Relaxed structures from a DFT study of the reaction AlCl3* → AlCl2* + Cl* on Al-terminated RuAl(100) precovered with 11.2 CO per nm²

They can include metastable forms and reference structures, such as a clean host or a free molecule. Learned potentials proposed many of the starting structures, and made any amorphous part.

A slab (Al48C12O12Ru36), relaxed in rev-vdW-DF2 with the first 48 atoms held:
108
Lattice="10.7907 0 0 -4.1503 9.9606 0 0 0 27.5" pbc="T T F"
Al 0 0 6
Al 4.15 0.83 6
Al 8.3 1.66 6
Al 1.66 2.49 6
Al 5.81 3.32 6
Al -0.83 4.15 6
Al 3.32 4.98 6
Al 7.471 5.81 6
Al 0.83 6.64 6
Al 4.98 7.471 6
Al -1.66 8.3 6
Al 2.49 9.131 6
Ru 2.075 0.415 7.496
Ru 6.225 1.245 7.496
Ru -0.415 2.075 7.496
Ru 3.735 2.905 7.496
Ru 7.886 3.735 7.496
Ru 1.245 4.565 7.496
Ru 5.395 5.395 7.496
Ru -1.245 6.225 7.496
Ru 2.905 7.056 7.496
Ru 7.055 7.886 7.496
Ru 0.415 8.716 7.496
Ru 4.565 9.546 7.496
Al 0 0 8.993
Al 4.15 0.83 8.993
Al 8.3 1.66 8.993
Al 1.66 2.49 8.993
Al 5.81 3.32 8.993
Al -0.83 4.15 8.993
Al 3.32 4.98 8.993
Al 7.471 5.81 8.993
Al 0.83 6.64 8.993
Al 4.98 7.471 8.993
Al -1.66 8.3 8.993
Al 2.49 9.131 8.993
Ru 2.075 0.415 10.489
Ru 6.225 1.245 10.489
Ru -0.415 2.075 10.489
Ru 3.735 2.905 10.489
Ru 7.886 3.735 10.489
Ru 1.245 4.565 10.489
Ru 5.395 5.395 10.489
Ru -1.245 6.225 10.489
Ru 2.905 7.056 10.489
Ru 7.055 7.886 10.489
Ru 0.415 8.716 10.489
Ru 4.565 9.546 10.489
Al 4.176 0.84 11.924
Al 8.306 1.671 11.95
Al -1.664 8.272 11.924
Al 6.637 9.927 11.932
Al 1.649 2.529 11.96
Al 5.834 3.373 11.968
Al -0.797 4.127 11.971
Al 3.309 4.993 11.99
Al 7.44 5.801 11.972
Al 0.847 6.613 11.987
Al 4.963 7.472 11.969
Al 2.493 9.127 11.953
Ru 2.114 0.409 13.389
Ru 6.25 1.318 13.462
Ru -0.414 1.994 13.464
Ru 3.756 2.895 13.468
Ru -1.286 6.149 13.522
Ru 7.047 7.869 13.508
Ru 0.423 8.737 13.461
Ru 5.36 5.421 13.568
Ru 4.54 9.558 13.559
Ru 7.984 3.817 13.678
Ru 1.235 4.564 13.727
Ru 2.86 7.064 13.881
Al -1.683 8.329 14.689
Al 0.164 0.011 14.821
Al 4.134 0.851 14.81
Al 1.753 2.35 14.809
Al 5.82 3.32 14.857
Al 3.41 4.774 14.947
Al 5.031 7.589 14.863
Al 2.32 9.366 14.884
Al 8.245 1.661 14.961
C -2.026 5.117 14.99
Al 0.587 6.863 14.956
Al -0.666 3.578 15.153
Al 6.939 6.068 15.302
C 4.559 9.671 15.57
C 0.769 5.083 15.672
C 2.805 7.051 15.747
O 8.384 5.464 16.22
O 4.873 8.709 16.414
O 0.163 4.373 16.594
C 3.887 0.57 16.786
C 1.578 2.336 16.838
C -3.577 9.61 16.79
C 8.823 1.949 16.886
C 5.993 3.089 16.856
O 2.772 7.074 16.938
C 2.41 9.757 16.869
C 3.462 4.534 16.964
C 6.173 6.417 17.275
O 3.748 0.415 17.921
O -3.301 9.407 17.886
O 6.618 0.032 17.993
O 9.074 1.84 18.01
O 1.524 2.237 17.982
O 6.071 2.979 18
O 3.513 4.388 18.101
O 5.774 6.549 18.335
